Compound	System	Functional	Average distance between the defect Be atom and 4 neighboring Si atoms [Å]
4H-silicon carbide	beryllium incorporated on the carbon sublattice, 4H polytype, charge -1, C1 but nearly C3v symmetry	PBEsol at r2SCAN's lattice	1.994